Calculated properties

* Mn-Ru compound MnRu<sub>3</sub> (Pmmn): DFT-r2SCAN a-axis lattice constant 4.181 Å, b lattice parameter 5.320 Å, cell length c 4.618 Å, crystal density 11.58 g/cm³, average nearest-neighbor distance 2.573 Å, shortest nearest-neighbor distance 2.559 Å